[r2SCAN+D3(BJ)] Mg2Si (Fm-3m), Zr substituting for Mg, 2.5% Zr (remark: doubtful: the moment doesn't fit the electron count, so bands are partly filled on this k-mesh): net magnetic moment of the simulation cell (spin only) = 1.174 Bohr magnetons, largest local spin magnetic moment μ_spin = 0.365 Bohr magnetons
[TASK] RbMgBi (P4/nmm), neutral Mg vacancy, 24-atom cell (remark: doubtful: the moment doesn't fit the electron count, so bands are partly filled on this k-mesh): net magnetic moment of the simulation cell (spin only) = 1.107 Bohr magnetons, largest local spin magnetic moment μ_spin = 0.147 Bohr magnetons
[BEEF-vdW] NbTeBr₃ (P2/c), neutral bromine vacancy defect (site 1 of 3), 40-atom simulation cell: net magnetic moment of the simulation cell (spin only) = 1.001 Bohr magnetons, largest local spin magnetic moment μ_spin = 0.519 Bohr magnetons
[PBEsol+SOC] LiLuC₂O₆ (R-3), titanium on the lutetium site, 1 in every 4 substituted: net magnetic moment of the simulation cell (spin only) = 0.999 Bohr magnetons, largest local spin magnetic moment μ_spin = 0.881 Bohr magnetons, max. abs. orbital moment on a single atom = 0.351 Bohr magnetons
[r2SCAN+D3(BJ)] BaGeOsO₆ (P312), neutral interstitial copper, 27-atom simulation cell: net magnetic moment of the simulation cell (spin only) = 3 Bohr magnetons
[r2SCAN] LuScS₂Br₂, neutral lutetium vacancy defect in a sheet, 36-atom simulation cell (remark: doubtful: the moment doesn't fit the electron count, so bands are partly filled on this k-mesh): net magnetic moment of the simulation cell (spin only) = 2.005 Bohr magnetons, largest local spin magnetic moment μ_spin = 0.601 Bohr magnetons
[LDA] HgB₂C₈N₈ (P-3m1), neutral boron vacancy defect, 38-atom simulation cell: net magnetic moment of the simulation cell (spin only) = 1 Bohr magnetons, largest local spin magnetic moment μ_spin = 0.315 Bohr magnetons
[PBEsol+SOC] Ca₂NH (R-3m), neutral hydrogen vacancy defect, 28-atom simulation cell: net magnetic moment of the simulation cell (spin only) = 1.002 Bohr magnetons, largest local spin magnetic moment μ_spin = 0.022 Bohr magnetons
[r2SCAN] Mg₄Zn₃O₇ (Imm2), nitrogen on the oxygen site (site 4 of 7), 14.3% N doping (remark: doubtful: the moment doesn't fit the electron count, so bands are partly filled on this k-mesh): net magnetic moment of the simulation cell (spin only) = 0.852 Bohr magnetons, largest local spin magnetic moment μ_spin = 0.559 Bohr magnetons
[PBEsol] AlN (Fm-3m), Cl substituting for N, 6.25% Cl (remark: doubtful: the moment doesn't fit the electron count, so bands are partly filled on this k-mesh): net magnetic moment of the simulation cell (spin only) = 0.980 Bohr magnetons, largest local spin magnetic moment μ_spin = 0.130 Bohr magnetons
[TASK] HgZn₂S₂Se (P3m1), silver on the mercury site, 1 in every 4 substituted (remark: doubtful: the moment doesn't fit the electron count, so bands are partly filled on this k-mesh): net magnetic moment of the simulation cell (spin only) = 0.560 Bohr magnetons, largest local spin magnetic moment μ_spin = 0.097 Bohr magnetons
[rev-vdW-DF2+U] Zn₂TiO₄ (P4₃22), arsenic on the zinc site (6-fold site), 1 in every 8 substituted: net magnetic moment of the simulation cell (spin only) = 1 Bohr magnetons, largest local spin magnetic moment μ_spin = 0.800 Bohr magnetons
[r2SCAN] β-TeO₃, calcium on the tellurium site, 1 in every 8 substituted: net magnetic moment of the simulation cell (spin only) = 4 Bohr magnetons, largest local spin magnetic moment μ_spin = 0.452 Bohr magnetons
[r2SCAN] delafossite CuInO₂ (R-3m), silicon on the oxygen site, 1 in every 26 substituted: net magnetic moment of the simulation cell (spin only) = 2 Bohr magnetons, largest local spin magnetic moment μ_spin = 0.291 Bohr magnetons
[r2SCAN+D3(BJ)] CaAl₂O₄ (P2₁/m), platinum on the aluminum site (site 2 of 2), 6.25% Pt doping: net magnetic moment of the simulation cell (spin only) = 1 Bohr magnetons, largest local spin magnetic moment μ_spin = 0.544 Bohr magnetons
[r2SCAN+rVV10] RbKSb₂S₄ (C2), tin on the antimony site (site 2 of 2), 1 in every 8 substituted: net magnetic moment of the simulation cell (spin only) = 1 Bohr magnetons, largest local spin magnetic moment μ_spin = 0.175 Bohr magnetons
[r2SCAN] LaBiAl₂O₆ (R3), tin on the bismuth site, 1 in every 4 substituted: net magnetic moment of the simulation cell (spin only) = 1 Bohr magnetons, largest local spin magnetic moment μ_spin = 0.234 Bohr magnetons
[SOGGA] BaTa₂O₆ (C2/m), molybdenum on the tantalum site, 1 in every 12 substituted: net magnetic moment of the simulation cell (spin only) = 1 Bohr magnetons, largest local spin magnetic moment μ_spin = 0.746 Bohr magnetons
[PBEsol] MgZn₂S₂Se (Cm), neutral zinc vacancy defect (next to 2 S and 2 Se), 36-atom simulation cell (remark: doubtful: the moment doesn't fit the electron count, so bands are partly filled on this k-mesh): net magnetic moment of the simulation cell (spin only) = 1.226 Bohr magnetons, largest local spin magnetic moment μ_spin = 0.166 Bohr magnetons
[r2SCAN+D3(BJ)] orthorhombic AgAlO₂, rhodium on the silver site, 1 in every 8 substituted: net magnetic moment of the simulation cell (spin only) = 2 Bohr magnetons, largest local spin magnetic moment μ_spin = 1.532 Bohr magnetons
[optB88-vdW] RbSO4F (P-1), Cl substituting for O (site 4 of 4), 1 in 16: net magnetic moment of the simulation cell (spin only) = 1.001 Bohr magnetons, largest local spin magnetic moment μ_spin = 0.437 Bohr magnetons
[PBEsol] Ta₃Nb₄Fe (P4/mmm), neutral niobium vacancy defect (8-fold site), 32-atom simulation cell (remark: doubtful): net magnetic moment of the simulation cell (spin only) = 2.195 Bohr magnetons
[HSE06] UOTe (P4/nmm), Cl substituting for O, 1 in 8: net magnetic moment of the simulation cell (spin only) = 17 Bohr magnetons, largest local spin magnetic moment μ_spin = 1.787 Bohr magnetons
[LDA] ε-CoSi, iron on the silicon site, 1 in every 16 substituted (remark: doubtful: the moment doesn't fit the electron count, so bands are partly filled on this k-mesh): net magnetic moment of the simulation cell (spin only) = 4.664 Bohr magnetons, largest local spin magnetic moment μ_spin = 2.672 Bohr magnetons